DFT results

1. HfZrO4 in Pc, Mg on Hf's site next to Ta on Hf's site, polar orthorhombic phase, Hf and Zr in alternate (001) planes, charge 0, spin 1/2, about C1 symmetry, nucleus: Hf with 7 O at 2.02 to 2.27 Å, 2.27 Å from the atom with the most spin: HSE06 (remark: the isotropic part lacks core polarization) ¹⁷⁷Hf HFC principal value Aii (lowest in magnitude) -14.0 MHz, ¹⁷⁷Hf A-tensor eigenvalue of intermediate magnitude -14.9 MHz, principal component of A(¹⁷⁷Hf) with the largest absolute value -16.9 MHz
2. monoclinic HfO2, O vacancy defect complexed with Sc incorporated on the Hf sublattice (Vac_O–Sc_Hf), charge 0, spin 1/2, on the O site with 3 Hf at a mean 2.08 Å, about C1 symmetry, nucleus: Hf with 6 O at 2.04 to 2.22 Å, 3.43 Å from the atom with the most spin: HSE06 (remark: hardly checked against measurements for such a metal; the orbital term is left out, and may be large; the isotropic part lacks core polarization) ¹⁷⁷Hf HFC principal value Aii (lowest in magnitude) 71.4 MHz, ¹⁷⁷Hf A-tensor eigenvalue of intermediate magnitude 75.7 MHz, principal component of A(¹⁷⁷Hf) with the largest absolute value 103 MHz